{"formula": "Sr4 Zn1", "sg": "I4/mmm", "case": "-1.2% isotropic strain within the (100) plane", "xc": "HSE06", "density of states within about 0.2 eV of the Fermi level [states/eV per atom]": 0.971, "energy relative to the unstrained cell [meV/atom]": 1.482, "mean in-plane stress, positive in tension [GPa]": -0.398}
{"formula": "Fe1 O3 Pt1", "sg": "R-3", "xc": "GGA-PBEsol", "remark": "not the ground state", "density of states within about 0.2 eV of the Fermi level [states/eV per atom]": 0.896, "largest spin moment on one atom [μB]": 3.452}
{"formula": "Mn2 Ti7", "sg": "C2/m", "xc": "r²SCAN", "density of states within about 0.2 eV of the Fermi level [states/eV per atom]": 0.905}
{"formula": "Au2 Bi2 Sb1 Sn1", "sg": "Cm", "case": "at 3 gigapascals", "xc": "GGA-PBEsol", "remark": "doubtful: the k-mesh, or the interpolation on it, may be too coarse", "density of states within about 0.2 eV of the Fermi level [states/eV per atom]": 0.345}
{"formula": "CoAg2CuSn4", "sg": "P3m1", "xc": "AM05", "density of states within about 0.2 eV of the Fermi level [states/eV per atom]": 0.432}
{"formula": "MoPd5Si4", "sg": "P4/mmm", "xc": "rev-vdW-DF2", "density of states within about 0.2 eV of the Fermi level [states/eV per atom]": 0.488}
{"formula": "beta-brass (CuZn)", "sg": "Pm-3m", "case": "+0.75% isotropic strain within the (111) plane", "xc": "LDA", "density of states within about 0.2 eV of the Fermi level [states/eV per atom]": 0.232, "mean Fermi velocity [10⁵ m/s]": 13.25, "energy relative to the unstrained cell [meV/atom]": 1.342, "mean in-plane stress, positive in tension [GPa]": 2.645}
{"formula": "Hf2In2C", "sg": "R-3m", "xc": "HSE06", "density of states within about 0.2 eV of the Fermi level [states/eV per atom]": 0.287}
{"formula": "Al4 Co3 Cu1", "sg": "P2/m", "case": "uniaxial strain ε = +2.4% along [001]", "xc": "LAK", "density of states within about 0.2 eV of the Fermi level [states/eV per atom]": 0.483}
{"formula": "Cd1 Ge1 N1 Sr2", "sg": "P2_1/m", "case": "-1% isotropic strain within the (001) plane", "xc": "vdW-DF2", "density of states within about 0.2 eV of the Fermi level [states/eV per atom]": 0.455}
{"formula": "Au6 Ti1 Y1", "sg": "Pmm2", "xc": "GGA-PBEsol", "density of states within about 0.2 eV of the Fermi level [states/eV per atom]": 0.511, "shear modulus (Hill average) [GPa]": 44.89, "Young's modulus (Hill average) [GPa]": 122.1, "Poisson's ratio (Hill average)": 0.360, "longitudinal speed of sound in a polycrystal [km/s]": 3.658, "transverse speed of sound in a polycrystal [km/s]": 1.708}
{"formula": "Ag1 Au1 Ga4 La2", "sg": "Amm2", "xc": "r2SCAN+rVV10+SOC", "density of states within about 0.2 eV of the Fermi level [states/eV per atom]": 0.338}
{"formula": "Hf1 Ir1", "sg": "P4/mmm", "xc": "HSE06", "density of states within about 0.2 eV of the Fermi level [states/eV per atom]": 0.483, "mean Fermi velocity [10⁵ m/s]": 7.214}
{"formula": "hcp aluminum", "case": "uniaxial strain ε = +1.6% along [0001]", "xc": "r²SCAN", "density of states within about 0.2 eV of the Fermi level [states/eV per atom]": 0.389, "mean Fermi velocity [10⁵ m/s]": 15.19}
{"formula": "Ag4Cu3Al", "sg": "I4/mmm", "case": "on the lattice of Pt4Cu3Al", "xc": "LDA (VWN)", "density of states within about 0.2 eV of the Fermi level [states/eV per atom]": 0.304}
{"formula": "infinite-layer SrCuO2", "xc": "LDA+U", "density of states within about 0.2 eV of the Fermi level [states/eV per atom]": 0.170, "mean Fermi velocity [10⁵ m/s]": 7.015}